| compound | case | theory | lower end of the Pt–Pt bond-length range [angstrom] | maximum bond distance r_max(Pt–Pt) [angstrom] | Pt(surface)-O(adsorbate) bond distance [angstrom] |
|---|---|---|---|---|---|
| clean Pt(111) | surface Pt atom (bonded to 9 Pt, and to O of the adsorbate; 0.1 Å above the adsorbate-free surface's top heavy atom; one of 3 alike) beside adsorbed atomic O, coverage 0.94 × 10¹⁴ cm⁻² | r2SCAN+rVV10 | 2.71 | 2.97 | 2.03 |